At the PET-OMAD-S (machine-learned potential) level, Ga₆AlN₃Sb₄ (Imm2) shows an average volume per atom of 19.8 Å³ per atom.